Computed values

Calculations on MgNi3 in R-3m with r2SCAN meta-GGA yield an electrons per atom (filled shells, Ni 3d) of 8.9 and a band centre from the Fermi level (filled shells, Ni 3d) of -1.98 eV.
Calculations on RbLa2AgS4 in Cmcm with r²SCAN+rVV10 yield an electrons per atom (filled shells, Rb 4p) of 6.0, a band centre from the valence band top (filled shells, Rb 4p) of -10.08 eV, an electrons per atom (filled shells, Ag 4d) of 9.8, a band centre from the valence band top (filled shells, Ag 4d) of -3.42 eV, an electrons per atom (filled shells, La 5d) of 1.8 and an electrons per atom (filled shells, La 4f) of 0.2.
With r2SCAN meta-GGA, we obtain for NiLa4Sb in P21/m an electrons per atom (filled shells, Sb 5s) of 1.5, a band centre from the Fermi level (filled shells, Sb 5s) of -9.35 eV, an electrons per atom (filled shells, Sb 5p) of 3.7 and a band centre from the Fermi level (filled shells, Sb 5p) of -2.65 eV.
With r2SCAN meta-GGA, we obtain for EuLaLiS3 in C2/m an electrons per atom (filled shells, La 5d) of 1.8, an electrons per atom (filled shells, La 4f) of 0.2, a band centre from the Fermi level (filled shells, La 4f) of -3.15 eV, an electrons per atom (filled shells, Eu 5d) of 1.3, an electrons per atom (filled shells, Eu 4f) of 6.8 and a band centre from the Fermi level (filled shells, Eu 4f) of -0.13 eV.
Calculations on C26H22N4O4 in P-1 with r²SCAN+rVV10 yield an electrons per atom (filled shells, N 2p) of 3.4 and a band centre from the valence band top (filled shells, N 2p) of -3.97 eV.
Calculations on AuPd3Am4 in Pmm2 with r2SCAN meta-GGA yield an electrons per atom (filled shells, Au 5d) of 9.5 and a band centre from the Fermi level (filled shells, Au 5d) of -5.21 eV.
Calculations on NbAs (niobium arsenide) in P-6m2 with r2SCAN meta-GGA yield an electrons per atom (filled shells, Nb 4d) of 4.3, a band centre from the Fermi level (filled shells, Nb 4d) of -2.47 eV, an electrons per atom (filled shells, As 4s) of 1.5, a band centre from the Fermi level (filled shells, As 4s) of -11.48 eV, an electrons per atom (filled shells, As 4p) of 3.5 and a band centre from the Fermi level (filled shells, As 4p) of -3.64 eV.
Calculations on V2PuK3O8 in C2/m with r²SCAN+U yield an electrons per atom (filled shells, K 3p) of 6.0, a band centre from the valence band top (filled shells, K 3p) of -13.89 eV, an electrons per atom (filled shells, Pu 6d) of 1.1, a band centre from the valence band top (filled shells, Pu 6d) of -4.94 eV, an electrons per atom (filled shells, Pu 5f) of 5.2 and a band centre from the valence band top (filled shells, Pu 5f) of -0.64 eV.
Calculations on CuYCaTe3 in P21/m with r²SCAN+rVV10 yield an electrons per atom (filled shells, Y 4d) of 1.9, an electrons per atom (filled shells, Cu 3d) of 9.8, a band centre from the valence band top (filled shells, Cu 3d) of -2.35 eV, an electrons per atom (filled shells, Te 5s) of 1.8, a band centre from the valence band top (filled shells, Te 5s) of -11.18 eV and an electrons per atom (filled shells, Te 5p) of 4.9.
With r2SCAN meta-GGA, we obtain for Ga3Sc2 in Fdd2 an electrons per atom (filled shells, Sc 3d) of 1.9, a band centre from the Fermi level (filled shells, Sc 3d) of -1.65 eV, an electrons per atom (filled shells, Ga 4s) of 1.1, a band centre from the Fermi level (filled shells, Ga 4s) of -6.54 eV, an electrons per atom (filled shells, Ga 4p) of 2.3 and a band centre from the Fermi level (filled shells, Ga 4p) of -3.13 eV.
Calculations on Bi2CuSe4O12 in P21/c with r²SCAN+U yield an electrons per atom (filled shells, Se 4p) of 2.1, a band centre from the valence band top (filled shells, Se 4p) of -4.78 eV, an electrons per atom (filled shells, O 2p) of 4.9 and a band centre from the valence band top (filled shells, O 2p) of -2.77 eV.
With r2SCAN meta-GGA, we obtain for Au4Sc3Ge2Si2 in Immm an electrons per atom (filled shells, Ge 4p) of 3.3, a band centre from the Fermi level (filled shells, Ge 4p) of -3.64 eV, an electrons per atom (filled shells, Si 3p) of 3.4 and a band centre from the Fermi level (filled shells, Si 3p) of -4.30 eV.
Calculations on Pd5Ga2Sn in I4/mcm with r2SCAN meta-GGA yield an electrons per atom (filled shells, Sn 5s) of 1.3, a band centre from the Fermi level (filled shells, Sn 5s) of -8.19 eV, an electrons per atom (filled shells, Sn 5p) of 2.6 and a band centre from the Fermi level (filled shells, Sn 5p) of -3.74 eV.
With r²SCAN+U, we obtain for Cu2Fe3VP6O24 in P1 an electrons per atom (filled shells, P 3p) of 1.0, a band centre from the valence band top (filled shells, P 3p) of -5.32 eV, an electrons per atom (filled shells, O 2p) of 5.1 and a band centre from the valence band top (filled shells, O 2p) of -3.15 eV.
With r2SCAN meta-GGA, we obtain for Sn2Pd8Se in C2/m an electrons per atom (filled shells, Se 4p) of 4.2 and a band centre from the Fermi level (filled shells, Se 4p) of -5.70 eV.
Calculations on HgNaRb2F6 in I4/mmm with r2SCAN meta-GGA yield an electrons per atom (filled shells, Rb 4p) of 6.0, a band centre from the valence band top (filled shells, Rb 4p) of -8.14 eV, an electrons per atom (filled shells, Hg 5d) of 9.5, a band centre from the valence band top (filled shells, Hg 5d) of -5.26 eV, an electrons per atom (filled shells, F 2p) of 5.7 and a band centre from the valence band top (filled shells, F 2p) of -2.25 eV.
With r2SCAN meta-GGA, we obtain for Al9Ca5 in R-3m an electrons per atom (filled shells, Al 3p) of 2.6 and a band centre from the Fermi level (filled shells, Al 3p) of -2.68 eV.
With r²SCAN+rVV10, we obtain for In3Bi2S7 in Cmc21 an electrons per atom (filled shells, Bi 6s) of 1.9, a band centre from the Fermi level (filled shells, Bi 6s) of -11.46 eV, an electrons per atom (filled shells, Bi 6p) of 2.2, an electrons per atom (filled shells, In 5s) of 1.1, a band centre from the Fermi level (filled shells, In 5s) of -7.01 eV and an electrons per atom (filled shells, In 5p) of 1.5.
Calculations on Sn3AgTe4 in I4/mmm with r²SCAN+rVV10 yield an electrons per atom (filled shells, Ag 4d) of 9.9, a band centre from the Fermi level (filled shells, Ag 4d) of -3.97 eV, an electrons per atom (filled shells, Sn 5s) of 1.8, a band centre from the Fermi level (filled shells, Sn 5s) of -6.38 eV, an electrons per atom (filled shells, Sn 5p) of 2.1 and an electrons per atom (filled shells, Te 5s) of 1.8.
With r²SCAN+rVV10, we obtain for C3H12Li2N6O7S in C2/c an electrons per atom (filled shells, C 2p) of 1.6, a band centre from the valence band top (filled shells, C 2p) of -5.71 eV, an electrons per atom (filled shells, O 2p) of 4.9, a band centre from the valence band top (filled shells, O 2p) of -2.61 eV, an electrons per atom (filled shells, N 2p) of 4.2 and a band centre from the valence band top (filled shells, N 2p) of -4.64 eV.
Calculations on Pt6Ba2BP in R-3m with r2SCAN meta-GGA yield an electrons per atom (filled shells, P 3p) of 3.7 and a band centre from the Fermi level (filled shells, P 3p) of -5.10 eV.
Calculations on C10H6Cd2O10 in C2/c with r²SCAN+rVV10 yield an electrons per atom (filled shells, O 2p) of 4.8 and a band centre from the valence band top (filled shells, O 2p) of -3.36 eV.
With r2SCAN meta-GGA, we obtain for Nb4AuGeC2 in P-6m2 an electrons per atom (filled shells, Ge 4p) of 2.7, a band centre from the Fermi level (filled shells, Ge 4p) of -3.30 eV, an electrons per atom (filled shells, C 2p) of 3.2 and a band centre from the Fermi level (filled shells, C 2p) of -4.66 eV.
Calculations on Co2RhPd in P4/mmm with r2SCAN meta-GGA yield an electrons per atom (filled shells, Co 3d) of 7.6, a band centre from the Fermi level (filled shells, Co 3d) of -2.94 eV, an electrons per atom (filled shells, Rh 4d) of 8.3, a band centre from the Fermi level (filled shells, Rh 4d) of -3.02 eV, an electrons per atom (filled shells, Pd 4d) of 9.3 and a band centre from the Fermi level (filled shells, Pd 4d) of -3.40 eV.
Calculations on WZrBaN4 in P21/m with r2SCAN meta-GGA yield an electrons per atom (filled shells, Ba 5p) of 6.0, a band centre from the valence band top (filled shells, Ba 5p) of -11.91 eV, an electrons per atom (filled shells, Zr 4d) of 2.0, a band centre from the valence band top (filled shells, Zr 4d) of -2.93 eV, an electrons per atom (filled shells, W 5d) of 3.6 and a band centre from the valence band top (filled shells, W 5d) of -3.73 eV.
With r²SCAN+rVV10, we obtain for AcTeCl in P4/nmm an electrons per atom (filled shells, Ac 6d) of 1.8, an electrons per atom (filled shells, Ac 5f) of 0.4, a band centre from the valence band top (filled shells, Ac 5f) of -2.87 eV, an electrons per atom (filled shells, Te 5s) of 1.6, a band centre from the valence band top (filled shells, Te 5s) of -9.86 eV and an electrons per atom (filled shells, Te 5p) of 4.5.
Calculations on SnSr2TeSe5 in Cmc21 with r²SCAN+rVV10 yield an electrons per atom (filled shells, Se 4p) of 4.8 and a band centre from the Fermi level (filled shells, Se 4p) of -2.93 eV.
With r2SCAN meta-GGA, we obtain for MnHf6Te2 in P-62m an electrons per atom (filled shells, Hf 5d) of 3.2, a band centre from the Fermi level (filled shells, Hf 5d) of -2.20 eV, an electrons per atom (filled shells, Mn 3d) of 5.8, a band centre from the Fermi level (filled shells, Mn 3d) of -2.31 eV, an electrons per atom (filled shells, Te 5s) of 1.5 and a band centre from the Fermi level (filled shells, Te 5s) of -13.60 eV.
Calculations on CuPd4Sb in C2/m with r2SCAN meta-GGA yield an electrons per atom (filled shells, Sb 5p) of 3.2 and a band centre from the Fermi level (filled shells, Sb 5p) of -4.87 eV.
With r²SCAN+rVV10, we obtain for UTl2RbCl8 in P2/m an electrons per atom (filled shells, Rb 4p) of 6.0, a band centre from the valence band top (filled shells, Rb 4p) of -9.37 eV, an electrons per atom (filled shells, Tl 6s) of 1.9, a band centre from the valence band top (filled shells, Tl 6s) of -3.09 eV, an electrons per atom (filled shells, Tl 6p) of 0.7 and an electrons per atom (filled shells, U 6d) of 2.4.
With r²SCAN+U+rVV10, we obtain for CrIn2CsCl6 in Pmn21 an electrons per atom (filled shells, Cs 5p) of 6.0, a band centre from the valence band top (filled shells, Cs 5p) of -8.10 eV, an electrons per atom (filled shells, In 5s) of 1.9, a band centre from the valence band top (filled shells, In 5s) of -2.52 eV, an electrons per atom (filled shells, In 5p) of 0.9 and an electrons per atom (filled shells, Cr 3d) of 4.5.
With r²SCAN+rVV10, we obtain for C6H16Cl4MnN2 in P21/m an electrons per atom (filled shells, C 2p) of 2.9, a band centre from the valence band top (filled shells, C 2p) of -6.07 eV, an electrons per atom (filled shells, Cl 3p) of 5.7 and a band centre from the valence band top (filled shells, Cl 3p) of -2.16 eV.